| Compound | System | Functional | Shortest W-Rh distance [Å] | Bader charge of the W solute [e] | Expansion normal to the boundary, relative to the clean one [Å] |
|---|---|---|---|---|---|
| W at the Σ5 (210)[001] symmetric tilt grain boundary in fcc Rh | substituting for Rh, 1.24 solute atoms per nm² | r2SCAN | 2.57 | 1.18 | 0.01 |